Computed values

Crystal & Case & Method & Remark & Result \\
\hline
gaseous Ir(NH2)2 & name: diamidoiridium & ωB97M-V//ωB97X-D3(BJ) & - & Ir(5d) character of the hole left by vertical ionisation 49 %; Ir(6s) character of the hole left by vertical ionisation 42 %; N(2p) character of the hole left by vertical ionisation 9 %; root-mean-square radius of the orbital emptied on vertical ionisation 1.4 Å \\
gaseous IrCl & name: iridium monochloride & ωB97M-V//ωB97X-D3(BJ) & not a one-electron transition, so may not be a spectrum's first strong band & Ir(5d) character of the hole left by vertical ionisation 84 %; Cl(3p) character of the hole left by vertical ionisation 13 %; root-mean-square radius of the orbital emptied on vertical ionisation 1.3 Å \\
gaseous IrI3 & name: iridium triiodide & ωB97M-V//ωB97X-D3(BJ) & a ground state's spin is unsure & Ir(5d) character of the hole left by vertical ionisation 52 %; I(5p) character of the hole left by vertical ionisation 48 %; root-mean-square radius of the orbital emptied on vertical ionisation 2.1 Å \\
gaseous Ir(OAc) & name: (acetato)iridium & ωB97M-V//ωB97X-D3(BJ) & a ground state's spin is unsure; not a one-electron transition, so may not be a spectrum's first strong band & Ir(5d) character of the hole left by vertical ionisation 58 %; O(2p) character of the hole left by vertical ionisation 25 %; Ir(6s) character of the hole left by vertical ionisation 12 %; hole-orbital weight outside the occupied free-atom shells (vertical ionization) 4 %; root-mean-square radius of the orbital emptied on vertical ionisation 1.6 Å \\
gaseous IrO2(OH) & name: hydroxodioxoiridium & ωB97M-V//ωB97X-D3(BJ) & - & Ir(5d) character of the hole left by vertical ionisation 54 %; O(2p) character of the hole left by vertical ionisation 41 %; root-mean-square radius of the orbital emptied on vertical ionisation 1.5 Å \\
gaseous IrCl(CO)3 & name: tricarbonylchloroiridium & ωB97M-V//ωB97X-D3(BJ) & - & Ir(5d) character of the hole left by vertical ionisation 80 %; Ir(6s) character of the hole left by vertical ionisation 17 %; root-mean-square radius of the orbital emptied on vertical ionisation 1.2 Å \\
gaseous Ir(Me-amd)(cod) & name: (1,5-cyclooctadiene)(N,N'-dimethylacetamidinato)iridium & ωB97M-V//ωB97X-D3(BJ) & - & Ir(5d) character of the hole left by vertical ionisation 77 %; Ir(6s) character of the hole left by vertical ionisation 9 %; N(2p) character of the hole left by vertical ionisation 5 %; C(2p) character of the hole left by vertical ionisation 4 %; root-mean-square radius of the orbital emptied on vertical ionisation 1.4 Å \\
gaseous IrH(PF3)2 & name: hydridobis(trifluorophosphine)iridium & ωB97M-V//ωB97X-D3(BJ) & - & Ir(5d) character of the hole left by vertical ionisation 75 %; Ir(6s) character of the hole left by vertical ionisation 10 %; P(3p) character of the hole left by vertical ionisation 7 %; root-mean-square radius of the orbital emptied on vertical ionisation 1.4 Å \\
gaseous IrMe(CO)2 & name: dicarbonyl(methyl)iridium & ωB97M-V//ωB97X-D3(BJ) & - & Ir(5d) character of the hole left by vertical ionisation 75 %; Ir(6s) character of the hole left by vertical ionisation 19 %; C(2p) character of the hole left by vertical ionisation 5 %; root-mean-square radius of the orbital emptied on vertical ionisation 1.3 Å \\
gaseous IrCp(OH2) & name: aqua(cyclopentadienyl)iridium & ωB97M-V//ωB97X-D3(BJ) & a ground state's spin is unsure & Ir(5d) character of the hole left by vertical ionisation 51 %; C(2p) character of the hole left by vertical ionisation 43 %; hole-orbital weight outside the occupied free-atom shells (vertical ionization) 5 %; root-mean-square radius of the orbital emptied on vertical ionisation 1.8 Å \\
gaseous Ir(acac)(CO) & name: (acetylacetonato)(carbonyl)iridium & ωB97M-V//ωB97X-D3(BJ) & - & Ir(5d) character of the hole left by vertical ionisation 76 %; Ir(6s) character of the hole left by vertical ionisation 21 %; root-mean-square radius of the orbital emptied on vertical ionisation 1.3 Å \\
gaseous IrH2F & name: fluorodihydridoiridium & ωB97M-V//ωB97X-D3(BJ) & - & Ir(5d) character of the hole left by vertical ionisation 78 %; F(2p) character of the hole left by vertical ionisation 12 %; Ir(6s) character of the hole left by vertical ionisation 8 %; root-mean-square radius of the orbital emptied on vertical ionisation 1.2 Å \\
gaseous IrOF3 & name: trifluorooxoiridium & ωB97M-V//ωB97X-D3(BJ) & - & Ir(5d) character of the hole left by vertical ionisation 60 %; F(2p) character of the hole left by vertical ionisation 38 %; root-mean-square radius of the orbital emptied on vertical ionisation 1.4 Å \\
gaseous IrF4 & name: iridium tetrafluoride & ωB97M-V//ωB97X-D3(BJ) & - & Ir(5d) character of the hole left by vertical ionisation 73 %; Ir(6s) character of the hole left by vertical ionisation 20 %; F(2p) character of the hole left by vertical ionisation 6 %; root-mean-square radius of the orbital emptied on vertical ionisation 1.2 Å \\
gaseous IrHF2 & name: difluorohydridoiridium & ωB97M-V//ωB97X-D3(BJ) & - & Ir(5d) character of the hole left by vertical ionisation 72 %; Ir(6s) character of the hole left by vertical ionisation 24 %; root-mean-square radius of the orbital emptied on vertical ionisation 1.2 Å \\
gaseous Ir(NMe2)2 & name: bis(dimethylamido)iridium & ωB97M-V//ωB97X-D3(BJ) & spin-contaminated & Ir(5d) character of the hole left by vertical ionisation 100 %; root-mean-square radius of the orbital emptied on vertical ionisation 1.0 Å \\